Computed values

According to DFT (r2SCAN), La on Hf's site next to P on Si's site in HfSiO4 (I41/amd) (charge 0) has an avg. Bader charge (2 O sites, 1.4 Å from defect center) of -1.50 e, an avg. Bader charge (2 O sites, 2.5 Å from defect center) of -1.49 e, an avg. Bader charge (2 O sites, 2.8 Å from defect center) of -1.48 e, an avg. Bader charge (2 O sites, 2.9 Å from defect center) of -1.49 e, an avg. Bader charge (2 O sites, 3.8 Å from defect center) of -1.50 e and a q_Bader(Hf) for one atom 4.5 Å from the defect center of 2.73 e.

According to DFT (r2SCAN), a B_Si substituent at a Si dangling-bond site with three N back-bonds near the Si3N4/polar-Al0.25Ga0.75N interfaces (5.1 Å into the amorphous Si3N4 from interface 2, the N face, (000-1), of Al0.25Ga0.75N against Si3N4) (remark: one site in one model; shallow levels aren't counted) has a lowest-energy charge state over the entire Al0.25Ga0.75N bandgap of 0.00 e.

According to DD-PBE0 on HSE06 geometries, Al-site Ge neighboring the H interstitial (Ge_{Al}–H_{i}) in wurtzite AlN (P63mc) (charge -1, spin 1/2, about Cs symmetry, nucleus: N with 3 Al at 1.85 to 1.87 Å and 1 Ge at 2.10 Å, 2.1 Å from the atom with the most spin) (remark: this charge is never the stable one) has an isotropic part of the nitrogen-14 hyperfine tensor of 59.9 MHz, a ¹⁴N anisotropic hyperfine constant b (A∥ = a + 2b) of 6.32 MHz, an e²Qq/h (¹⁴N) of 1.07 MHz and a N↑ − N↓ in the atom's Voronoi cell of 0.138 electrons.

At the hybrid DFT (HSE06) level, Si-site P neighboring the N vacancy (PSi–VN) in beta-Si3N4 (on the N site with 3 Si neighbours at a mean 1.74 Å, net spin 0 μB at charge 0 and 1 μB at charge -1) (remark: one charge is never the lowest (negative U)) shows an E(0/1-) - E_VBM of 4.28 eV and an E_CBM - E(0/1-) of 1.49 eV.

According to r2SCAN-D4/SMD//B3LYP-D4, H2O-mediated scission of B-O in [BF3-OSiH3]⁻ in water, a cluster mimicking borosilicate glass (3 further explicit waters, in pure water, direct path with no adduct) (remark: this method missed its lab check; the change with temperature is unreliable) has a base-10 logarithm of the per-bond Eyring rate (s⁻¹) in neat water at 80 °C of -9.9 and a base-10 logarithm of the per-bond Eyring rate (s⁻¹) in neat water at 160 °C of -6.8.

At the DFT (r2SCAN) level, P substituting for Al at the coincidence interface of Al3Sc(111) with Si-terminated 3C-SiC(111) (one solute atom per 1.16 nm², matched at 4:13 surface cells, rotated by 13.9°, SiC strained by 4.1% and 4.1%) (remark: this method missed its lab check; an idealized interface, with no sites tried inside the SiC; the conductor would break within itself first) shows a Δ(2γ_int) per solute atom in the Rice-Wang model, solute on the Al3Sc fracture surface (negative = embrittling) of -0.13 eV and a shift in the work of separation per unit interface area due to segregation, for cleavage leaving the solute on Al3Sc of -0.02 J/m^2.

According to r2SCAN on r2SCAN+rVV10 geometries, a surface O atom (bonded to 2 H and Hf; donating an H bond to Cl, donating an H bond to O; 0.1 Å below the adsorbate-free surface's top heavy atom) beside intact adsorbed SiCl2 on OH-terminated amorphous HfO2 (6.7 OH nm⁻²) (coverage 0.84 per nm²) (remark: one small patch, and a learned potential made the glass; a bond of the surface opens) has a ground-state Bader charge of O of -1.34 e and a QTAIM charge of O in the presence of the core hole, including the hole's charge of -0.87 e.

According to r2SCAN+rVV10, the reaction NH3(g) → NH2* + H* (dissociative adsorption; NH2 goes to the Sc atom and H to the N atom) at two bonded surface atoms (bare Sc and bare N) on unpassivated clean GaN(10-10) surface (1.32 nm² cell) (remark: not checked against measurements) has an adsorption energy before reaction, E(adsorbed) − E(separated) of -1.57 eV and an energy change on going from the separated reactants to the product of -1.83 eV.

According to hybrid DFT (HSE06), N-site O neighboring N-site O (ON–ON) in h-BN (P63/mmc) (at the measured lattice, charge 0, C1 symmetry, atom: the defect's O with the longer distance to its nearest B, with 2 B as neighbours) has an Einstein frequency along the stiffest axis (all other atoms fixed) of 967 cm⁻¹.

According to r2SCAN+rVV10 on rescaled rev-vdW-DF2 geometries, H in place of one Co atom 0.1 Å below the Co/Si-terminated CoSi(100) surface (H sits at the side of the vacancy, whose formation is included) (remark: the same calculation in rev-vdW-DF2 missed its lab check on pure metals; the slab may have a lower magnetic state) has a segregation energy ΔE_seg referenced to a like site 4.3 Å beneath the surface (negative values favour this site) of -1.47 eV.

According to r2SCAN+rVV10, Hf(NMe2)4 adsorbed on bare Ni(100) (coverage 1.04 per nm², intact) (remark: this method missed its lab check) has a binding energy to the surface (negative if bound) of -3.54 eV.

According to PBE0-D3(BJ) on a saddle from the learned potential OrbMol-v2, the gas-phase ligand exchange Al(C2H5)2(CH3) + Zn(C2H5)2 → Al(C2H5)3 + Zn(C2H5)(CH3) (remark: not checked against measurements; DFT didn't confirm this saddle) has a singlet TS electronic energy with respect to the isolated reactants of -64.6 kJ/mol.

According to DFT (r2SCAN), N-site Ga (GaN) in TiN (Fm-3m) (remark: not checked against measurements) has a defect formation energy of dissolved Ga, chemical potentials set by bulk Ga and N2 of 7.65 eV.

At the DFT (r2SCAN) level, Al3Sc (L12, Cu3Au structure type), Σ5 (310)[001] symmetric tilt GB, Ag on Al site (substituting on the most open Al site, one solute atom per 1.06 nm²) (remark: not checked against measurements) shows an impurity segregation energy with respect to a substitutional lattice site in bulk Al3Sc (negative if bound) of -0.10 eV.

According to LAK on r2SCAN geometries, an O atom (bonded to 4 Zn; 2.89 Å from the defect) at an O vacancy holding two H (charge 0; as two H on metals; the missing O was bonded to 1 Ga and 3 Zn; nearest metals Zn at 1.9 Å, Zn at 2.0 Å, Zn at 2.5 Å, Ga at 3.2 Å and Zn at 3.3 Å) in amorphous phase of In-Ga-Zn-O with 2:1:3 cation stoichiometry (remark: such values missed their lab check; a learned potential made the glass) has an oxygen-17 quadrupolar coupling C_Q of 2.87 MHz.

According to r2SCAN+rVV10, one Cl2 molecule in amorphous SiO2 of ordinary density, built by bond switching (at one cell's lowest site, centred 3.1 Å from the nearest atom of the undisturbed glass, closest contact Cl to O 2.68 Å, at rest) (remark: the glass is a bond-switching model) has an atoms-in-molecules (AIM) net molecular charge of -0.01 e, a molecular bond length d of 1.986 angstrom, a maximum atomic displacement of the glass of 0.06 angstrom and an energy cost of deforming the glass of 0.01 eV.

According to PBEsol ΔSCF on r2SCAN+rVV10 geometries, an N atom (bonded to 2 C and Hf; N-C 1.45 Å, N-Hf 2.08 Å) of intact adsorbed Hf(NEtMe)4 on OH-terminated amorphous InGaZnO4 (6.9 OH nm⁻²) (coverage 0.43 per nm²) (remark: its lab check passed, but had no case like this; one small patch, and a learned potential made the glass; the surface is metastable, as it has a lower form; at best metastable, as a reacted form is lower) has a N 1s binding energy (referenced to the vacuum level of the adsorbate-free surface, calibrated to one measured line) of 402.37 eV.

At the PBEsol on rescaled r2SCAN geometries level, a freestanding 0.66 nm thick membrane with (110) surface orientation, made of Os2Al3 (I4/mmm) (3 atomic layers, 300 K, current along [1-1-1]) (remark: not checked against measurements) shows a ballistic conductance per unit width of 5.90 G₀/nm, an area-normalized ballistic conductance of 0.694 ×10¹⁵ S/m², a ballistic conductance per unit area relative to bulk of 2.24 and a conductivity normalised by its bulk value at the same constant τ of 2.00.

According to DFT (r2SCAN), an In atom (bonded to 6 O at 2.08 to 2.39 Å) in amorphous In2O3 (defect-free, quenched sample 5) (remark: such values missed their lab check, which had only other elements; a learned potential made the glass) has a QCC C_Q for In-115 of 104 MHz and a η_Q of 0.65.

According to LAK on r2SCAN geometries, an O atom (bonded to 3 In; to 3 In and 1 Ga without the defect; 3.33 Å from the defect) at an O vacancy holding one H (charge -1; as H on metal; the missing O was bonded to 2 In and 1 Ga; nearest metals In at 1.9 Å, In at 2.0 Å, Ga at 2.8 Å, In at 3.4 Å and In at 3.4 Å) in amorphous In-Ga-O with In:Ga = 2:1 (remark: such values missed their lab check; a learned potential made the glass; it may ionize in a larger cell; metals trap two of the electrons, and in HSE06 such forms are almost never as stable as charge +1; includes a lasting rearrangement of the glass) has an oxygen-17 quadrupolar coupling C_Q of 4.49 MHz.

According to ωB97X-D3(BJ), the gas-phase ligand-exchange reaction Hf(CH3O)(CH3)3 + Al(CH3)3 → Hf(CH3)4 + Al(CH3O)(CH3)2 has a Hf-C distance (new bond, first product) of 2.22 angstrom, a Hf-C Mayer BO (bond formed, product 1) of 1.01, a Hirshfeld charge q(Hf) in the first product of 0.80 e, a r(Al–O) for the bond formed in the second product of 1.70 angstrom, a second-product Mayer bond order for the newly created Al–O bond of 1.14 and a charge on the aluminum centre in the second product by Hirshfeld partitioning of 0.62 e.

At the PW6B95-D3(BJ)//ωB97X-D3(BJ) level, the gas-phase proton-transfer reaction SiCl(CH3)(OH)2 + H2O → SiCl(OH)3 + CH4 shows a ΔH of reaction at 298 K of -105.2 kJ/mol.

According to ωB97M-V/C-PCM//B3LYP-D4, the aqueous cleavage of the Ge-Si bond of Ge(OH)2-Si on an edge of a ten-atom cage cut from silicon and capped with H, as on a (100) face, with Si elsewhere (a cluster model of SiGe) by F⁻ (3 further explicit waters, etchant at 1 mol/L, associative path) (remark: this method missed its lab check; the change with temperature is unreliable; ωB97M-V's barriers for Ge and SiGe are far above those from measured etch rates) has a log10 of the Eyring rate constant per bond (s⁻¹) at 80 °C and 1 M etchant of -4.7.

At the harmonic transition-state theory on rev-vdW-DF2 level, the reaction Ni(CH3NC(CH3)NCH2)(Me-amd)* → Ni(Me-amd)* + CH3NC(CH3)NCH2* on Al-terminated NiAl(100) (Me-amd: N,N'-dimethylacetamidinate) (remark: this method missed its lab check on barriers; an earlier saddle may be higher) shows a log10 of the forward rate constant in s⁻¹ at 200 °C of 2.7, a log10 of the forward rate constant in s⁻¹ at 300 °C of 4.3, a log10 of the forward rate constant in s⁻¹ at 400 °C of 5.5 and a log10 of the reverse rate constant in s⁻¹ at 300 °C, per site at unit coverages of 0.0.